{"formula": "cubic IrRhZnGa intermetallic", "sg": "F-43m, #216", "case": "under biaxial strain of +1.5% in the (110) plane", "xc": "r2SCAN", "volume [Å³/atom]": 13.7}
{"formula": "cubic sodium magnesium iridium hydride NaMgIrH₆", "sg": "F-43m, #216", "xc": "PBEsol", "computed band gap [eV]": 3.28}
{"formula": "PbTiO3", "sg": "Imma", "xc": "HSE06", "density [g/cm³]": 7.701, "mean distance to the nearest neighbour [Å]": 2.032, "lattice constant a [Å]": 5.292, "lattice constant b [Å]": 5.308, "lattice constant c [Å]": 9.306, "mean distance from the Ti site to its 6 nearest neighbours [Å]": 1.978, "observed": "PbTiO3 (P4mm): density = 7.94 g/cm³"}
{"formula": "rhombohedral hafnium zirconium titanium nitride HfZrTiN₂", "sg": "R3m, #160", "xc": "r2SCAN+SOC", "volume [Å³/atom]": 13.2}
{"formula": "trigonal GaIn₂BAs₄", "sg": "P3m1, #156", "xc": "PBEsol", "shear modulus (Hill average) [GPa]": 30.17, "Young's modulus (Hill average) [GPa]": 78.51, "elastic constant C11 [GPa]": 97.66, "elastic constant C12 [GPa]": 47.90, "elastic constant C13 [GPa]": 36.64, "elastic constant C33 [GPa]": 164.4}
{"formula": "trigonal lanthanum silver cadmium antimonide LaAgCdSb₂", "sg": "P3m1, #156", "case": "at 1 gigapascals", "xc": "HSE06", "volume [Å³/atom]": 28.2}
{"formula": "B4PSb3", "sg": "R3m", "xc": "LDA", "formation energy [eV/atom]": 0.27}
{"formula": "matlockite-type BaFCl", "case": "+3.6% shear, axes [001] and [110]", "xc": "vdW-DF-cx", "energy relative to the unstrained cell [meV/atom]": 1.712, "shear stress [GPa]": 0.681}